| compound | system | functional | remark | reaction energy (from the separated reactants to the adsorbed products) [eV] |
|---|---|---|---|---|
| amorphous HfO₂ with 6.7 OH per 100 Å² of surface | reaction [C5H7O2]* + HfCpCl3 → Cl* + [C5H7O2]Hf(C5H5)Cl2* (HfCpCl3 = trichloro(cyclopentadienyl)hafnium) at a full inhibitor layer of acetylacetone (enol) (bound by Hacac + OH* → C5H7O2* + H2O; 3.3 per nm²), less one molecule per cell,, 1.19 nm² of surface per supercell | rev-vdW-DF2//r2SCAN+rVV10 | not checked against measurements; in the adsorbed product the ligand only bridges to the surface; one patch of a glass that a learned potential made | -0.28 |